[PBEsol on r²SCAN+rVV10 geometries] unsupported 6-cation-layer Hf0.5Zr0.5O2 (101) slab cleaved from the tetragonal P42/nmc phase, indexed on a 3.6 × 3.6 × 5.2 Å cell, Hf and Zr in alternate planes, bare, doped with 2 Nd for Hf and 1 O vacancy per 45 Å² cell, dopants in the outermost cation layer (remark: not checked against measurements; the doped film is only metastable): solution energy (taking up hexagonal Nd2O3 and giving off monoclinic HfO2) = -1.038 eV per Nd, change on doping in the vacuum-level step (face near the dopants minus far face) = -0.28 eV